First-principles data

Formula  Space group  Method  Result
tetragonal BaGa<sub>4</sub>Sb<sub>2</sub>O<sub>12</sub>  I4/m, No. 87  DFT-r2SCAN  gap slope with pressure 54.4 meV/GPa; theoretical gap slope with log volume -8.10 eV; theoretical least direct gap slope with log volume -8.10 eV; hydrostatic bulk modulus 149 GPa
monoclinic Ca<sub>2</sub>LaAgTe<sub>4</sub>  P2/m, No. 10  r2SCAN+rVV10  gap slope with pressure -59.0 meV/GPa; theoretical gap slope with log volume 2.68 eV; theoretical least direct gap slope with log volume 2.50 eV; hydrostatic bulk modulus 45.5 GPa
monoclinic MgRuO<sub>4</sub>  P2/c, No. 13  DFT-r2SCAN  gap slope with pressure -6.1 meV/GPa; theoretical gap slope with log volume 0.88 eV; theoretical least direct gap slope with log volume 1.03 eV; log moment slope with log volume 0.44; hydrostatic bulk modulus 144 GPa
orthorhombic Ca<sub>7</sub>RhN<sub>6</sub>  Ibam, No. 72  DFT-r2SCAN  gap slope with pressure 3.4 meV/GPa; theoretical gap slope with log volume -0.30 eV; theoretical least direct gap slope with log volume -0.31 eV; log moment slope with log volume 0.10; hydrostatic bulk modulus 87.7 GPa